Simulation summary

orthorhombic CoNiInSb (space group Pmma, no. 51) by hybrid DFT (HSE06) → density of states within about 0.4 eV of the Fermi level 0.351 states/eV per atom, spin polarisation near the Fermi level 4.29 %, largest spin moment on one atom 1.686 μB
orthorhombic CsBeF₃ (space group P2₁2₁2₁, no. 19), (001) face, film thickness 12.9 Å by TASK (remark: doubtful: the result may have an error that comes from the set-up or the analysis) → theoretical smallest direct gap 7.704 eV
Z phase (NbCrN), (101) face, film thickness 8.3 Å by MACE-MPA-0 (machine-learned potential) → surface energy 2.7 J/m²
tetragonal FePt₂Ga (space group I4/mmm, no. 139), (100) face, film thickness 5.8 Å by SCAN+rVV10 → density of states within about 0.2 eV of the Fermi level 0.575 states/eV per atom, spin polarisation near the Fermi level -51.21 %, largest spin moment on one atom 3.363 μB